Simulation summary

At the RPBE//rev-vdW-DF2 level, the reaction MoO2Cl2(g) + H2(g) → Mo(s) + O2(g) + 2 HCl(g) (remark: this method missed its lab check, putting depositions too far uphill) shows an electronic reaction energy of 5.47 eV, a reaction free energy with each gas at 1 bar (200 °C) of 4.81 eV, a reaction free energy with each gas at 1 bar (300 °C) of 4.67 eV and a reaction free energy with each gas at 1 bar (400 °C) of 4.54 eV.